Be₂Si₂As₃P (No. 5) was studied in DD-r2SCANH with spin-orbit coupling, where its difference between the lowest direct and fundamental band gaps (E_dir − E_g) in DD-r2SCANH equals 0.08 eV.

Within DFT-r2SCAN, Ca₂GeSiN₄ (No. 7) is found to have a bulk modulus B of 147 GPa.

Within DFT-PBEsol, Mg₂Dy₅ (No. 139) is found to have a bulk modulus B of 43 GPa.

Within DFT-r2SCAN, a (211) slab of L12 InMg₃ is found to have an E_surf of 0.73 J m-2.